DFT results

Measurements on ZnSe (F-43m) find a band gap of 2.7 eV (p-type).
Task: estimate the HSE06@PBE result for sphalerite zinc selenide (under uniaxial strain of +2% in the [111] direction).
Answer: computed bandgap energy 2.27 eV

When unstrained InP (F-43m) is measured, the band gap is 1.41 eV (direct).
Q: What does HSE03 give for zinc-blende indium phosphide (under uniaxial strain of -2.4% in the [111] direction)?
A: The computed bandgap energy is 1.21 eV.